Simulation summary

rhombohedral KSmS2(10-14) with a chalcopyrite copper aluminum ditelluride (110) overlayer; r2SCAN+rVV10; work per unit area to separate the interface into two free surfaces: 0.479 J/m2; minimum distance across the interface d_min: 2.30 Å; interfacial dipole energy: 1.90 eV
Fm-3m Ag(110) on Cmcm Fe3Al2Si4(010); r2SCAN+rVV10; work per unit area to separate the interface into two free surfaces: 2.48 J/m2; minimum distance across the interface d_min: 2.52 Å; Φ(Ag) − Φ(Fe3Al2Si4): 0.126 eV
orthorhombic ScAlN2(110) [wurtzite (10-10)] with a cubic scandium oxide (110) overlayer; r2SCAN+rVV10; work per unit area to separate the interface into two free surfaces: 2.38 J/m2; minimum distance across the interface d_min: 1.87 Å; interfacial dipole energy: -0.174 eV
orthorhombic tantalum(V) nitride (110) with a tetragonal bismuth oxyfluoride (001) overlayer; r2SCAN+rVV10; work per unit area to separate the interface into two free surfaces: 0.936 J/m2; minimum distance across the interface d_min: 2.13 Å; interfacial dipole energy: -1.00 eV
thortveitite-type indium disilicate (110) with a monoclinic scandium disilicate (110) overlayer; r2SCAN+rVV10; work per unit area to separate the interface into two free surfaces: 2.43 J/m2; minimum distance across the interface d_min: 2.09 Å; interfacial dipole energy: 0.0221 eV
α-SnWO4(010) with a cubic rubidium auride oxide (110) overlayer; r2SCAN+rVV10; work per unit area to separate the interface into two free surfaces: 0.563 J/m2; minimum distance across the interface d_min: 2.75 Å; interfacial dipole energy: -2.65 eV
hexagonal tantalum disilicide (0001) with a tetragonal trinickel phosphide (110) overlayer; r2SCAN+rVV10; work per unit area to separate the interface into two free surfaces: 3.72 J/m2; minimum distance across the interface d_min: 2.17 Å; Φ(Ni3P) − Φ(TaSi2): 0.593 eV
rock-salt magnesium oxide (100) with a cubic titanium cobalt antimonide (110) overlayer, lattice match 2; r2SCAN+rVV10; work per unit area to separate the interface into two free surfaces: 0.823 J/m2; minimum distance across the interface d_min: 2.10 Å; interfacial dipole energy: 1.94 eV
P63/mmc Mg(10-10) on Immm Ti3B4(001); r2SCAN+rVV10; work per unit area to separate the interface into two free surfaces: 1.81 J/m2; minimum distance across the interface d_min: 2.70 Å; Φ(Mg) − Φ(Ti3B4): -0.188 eV
orthorhombic CaNb2O4(011) with a hexagonal boron nitride (0001) overlayer; r2SCAN+rVV10; work per unit area to separate the interface into two free surfaces: 0.632 J/m2; minimum distance across the interface d_min: 2.46 Å; interfacial dipole energy: -0.192 eV
tetragonal calcium molybdate (112) with an orthorhombic Ag2BaSnS4(001) overlayer; r2SCAN+rVV10; work per unit area to separate the interface into two free surfaces: 0.765 J/m2; minimum distance across the interface d_min: 2.73 Å; interfacial dipole energy: 0.344 eV
fcc copper(100) with a cubic scandium monosulfide (100) overlayer, lattice match 3; r2SCAN+rVV10; work per unit area to separate the interface into two free surfaces: 1.65 J/m2; minimum distance across the interface d_min: 2.44 Å; Φ(ScS) − Φ(Cu): -1.83 eV
I41/amd MoB(001) on Im-3m Ta(100); r2SCAN+rVV10; work per unit area to separate the interface into two free surfaces: 4.92 J/m2; minimum distance across the interface d_min: 2.18 Å; Φ(MoB) − Φ(Ta): 0.757 eV
P63/mmc AuSn(10-10) on P63/mmc PtSn(10-10); r2SCAN+rVV10; work per unit area to separate the interface into two free surfaces: 2.18 J/m2; minimum distance across the interface d_min: 2.72 Å; Φ(AuSn) − Φ(PtSn): -0.254 eV
cubic zirconia(110) with a trigonal SrMg2As2(10-11) overlayer; r2SCAN+rVV10; work per unit area to separate the interface into two free surfaces: 1.21 J/m2; minimum distance across the interface d_min: 1.91 Å; interfacial dipole energy: 0.493 eV
F-43m AlSb(110) on C2/m AlNbO4(110); r2SCAN+rVV10; work per unit area to separate the interface into two free surfaces: 0.788 J/m2; minimum distance across the interface d_min: 1.85 Å; interfacial dipole energy: 0.779 eV
trigonal praseodymium oxyselenide (0001) with a cubic zinc selenide (111)A overlayer; r2SCAN+rVV10; work per unit area to separate the interface into two free surfaces: 1.21 J/m2; minimum distance across the interface d_min: 2.03 Å; interfacial dipole energy: 1.02 eV
hexagonal NdGa2(0001) with a tetragonal Nb5Te4(100) overlayer; r2SCAN+rVV10; work per unit area to separate the interface into two free surfaces: 1.51 J/m2; minimum distance across the interface d_min: 3.00 Å; Φ(Nb5Te4) − Φ(NdGa2): 0.554 eV
P63/mmc Zr(10-11) on R3m GeTe(11-20); r2SCAN+rVV10 (remark: this method failed a lab check: work of separation); work per unit area to separate the interface into two free surfaces: 3.36 J/m2
orthorhombic yttrium borate (100) with a tetragonal zirconium monosulfide (001) overlayer; r2SCAN+rVV10 (remark: this method failed a lab check: work of separation); work per unit area to separate the interface into two free surfaces: 0.765 J/m2
cubic RuGe(100) with a hexagonal aluminum nitride (10-10) overlayer; r2SCAN+rVV10; work per unit area to separate the interface into two free surfaces: 2.11 J/m2; minimum distance across the interface d_min: 2.11 Å; interfacial dipole energy: -0.554 eV
cubic TiRu(110) with a cubic YIr2(110) overlayer; r2SCAN+rVV10; work per unit area to separate the interface into two free surfaces: 4.69 J/m2; minimum distance across the interface d_min: 2.31 Å; Φ(YIr2) − Φ(TiRu): -0.0814 eV
L10 NbIr(110) with a bcc lithium(100) overlayer, lattice match 3; r2SCAN+rVV10; work per unit area to separate the interface into two free surfaces: 2.37 J/m2; minimum distance across the interface d_min: 2.54 Å; Φ(Li) − Φ(NbIr): -1.70 eV
cubic gallium arsenide (100) with a tetragonal Th2N2Te(102) overlayer, lattice match 4; r2SCAN+rVV10; work per unit area to separate the interface into two free surfaces: 0.821 J/m2; minimum distance across the interface d_min: 1.92 Å; interfacial dipole energy: -1.57 eV